{"formula": "Sc5AsTe5", "sg": "C2/m, monoclinic", "xc": "r2SCAN+rVV10", "density [g/cm³]": 5.44, "energy above competing phases [meV/atom]": 44, "cohesive energy [eV/atom]": 4.78, "states at Fermi level [per eV per atom]": 0.43}
{"formula": "HAsO2", "sg": "Pna2_1, orthorhombic", "xc": "hybrid DFT (HSE06)", "calculated band gap [eV]": 5.43}
{"formula": "Nb2W5Mo5", "sg": "C2/m", "xc": "RPBE", "adsorption energy of CO by RPBE [eV]": -1.863}
{"formula": "GaY3O6 (110)", "sg": "Cmc2_1, orthorhombic", "xc": "r2SCAN+rVV10", "semilocal electron affinity [eV]": 1.26, "semilocal ionisation energy [eV]": 5.61}
{"formula": "CrHfSi", "sg": "Pnma, orthorhombic", "xc": "DFT (r2SCAN)", "volume [Å³ per atom]": 15.8}
{"formula": "Mg2SrAs2", "sg": "P-3m1, trigonal", "xc": "DFT (r2SCAN)", "shear modulus [GPa]": 40, "Young's modulus [GPa]": 95}
{"formula": "PbSb2O6-type SrSb2O6", "sg": "P-31m, trigonal", "case": "ion: Cu, by: interstitial, directions: 1", "xc": "r2SCAN (on a learned potential's structures, which DFT didn't relax again where its forces were small, with any size correction from that potential's own relaxations)", "migration barrier for interstitial Cu along the easiest path [eV]": 0.463}
{"formula": "FeSbO4", "sg": "I4_1md, tetragonal", "xc": "r2SCAN+U", "bulk modulus [GPa]": 206}
{"formula": "Ta5N6 (11-23)", "sg": "P6_3/mcm, hexagonal", "xc": "DFT (r2SCAN)", "work function [eV]": 3.82}
{"formula": "Cu8InSn3S12", "sg": "P1", "xc": "B3LYP", "volume [Å³ per atom]": 21.4}
{"formula": "PbCrO(BO3)", "sg": "Pnma", "xc": "hybrid DFT (HSE06)", "calculated band gap [eV]": 3.33}
{"formula": "ReCd15O8Te8", "sg": "C2, monoclinic", "xc": "DFT (r2SCAN)", "remark": "the magnetic order is undecided", "largest atomic moment [μB]": 0.66, "magnetisation [T]": 0.03, "size of the spin polarisation at Fermi level [%]": 21, "lead of parallel spins over the best other order [meV per magnetic atom]": 3}
{"formula": "CoW", "sg": "P6_3/mmc, hexagonal", "xc": "DFT (r2SCAN)", "remark": "the magnetic order is undecided", "magnetic moment [μB per atom]": 0.00}
{"formula": "MoYO3", "sg": "Pnma, orthorhombic", "case": "gap: HSE06, wavelength: 589, thickness: 500", "xc": "r2SCAN+U with independent particles and HSE06's gap", "spread of the onset of absorption between polarisations [eV]": 0.07, "absorption coefficient at 589 nm [per μm]": 0.00, "limiting solar efficiency of a film 500 nm thick [%]": 3.6, "electronic permittivity by independent particles": 5.12, "Abbe number": 16.4}
{"formula": "ε-Cu3Sb (010)", "sg": "Pmmn, orthorhombic", "xc": "DFT (PBEsol)", "surface energy [J/m²]": 0.62}
{"formula": "Au3Zr5 (118)", "sg": "P4/mmm, tetragonal", "xc": "DFT (r2SCAN)", "surface energy [J/m²]": 1.71}
{"formula": "Sr3Al2O6", "sg": "R-3", "xc": "hybrid DFT (HSE06)", "calculated band gap [eV]": 4.93, "experimental value": "Sr3Al2O6 (Pa-3): band gap = 6.3 eV"}
{"formula": "AlInCdO4", "sg": "Cmcm, orthorhombic", "xc": "DFT (r2SCAN)", "volume [Å³ per atom]": 12.4}
{"formula": "NiLa2Si", "sg": "Amm2, orthorhombic", "xc": "DFT (r2SCAN)", "shear modulus [GPa]": 18, "Young's modulus [GPa]": 49}
{"formula": "ZrCl", "sg": "R-3m, rhombohedral", "case": "spin polarization neglected", "xc": "DFT (r2SCAN)", "formation energy [eV per atom]": -1.53, "experimental value": "ZrCl (R-3m): formation enthalpy = -63 kcal/mol (single crystal, 298.15 K)"}
{"formula": "Sn2P2S6", "sg": "R-3, rhombohedral", "xc": "G0W0 with spin-orbit coupling", "calculated band gap [eV]": 2.37}
{"formula": "HoGeSi", "sg": "Cmcm, orthorhombic", "xc": "DFT (LDA)", "bulk modulus [GPa]": 92}
{"formula": "Tm7Ta8VC16", "sg": "P-1", "case": "no spin", "xc": "DFT (r2SCAN)", "remark": "4f levels left out", "calculated band gap [eV]": 0.00}
{"formula": "SrPO3F", "sg": "P2_1/c, monoclinic", "xc": "hybrid DFT (HSE06)", "static dielectric constant": 7.7}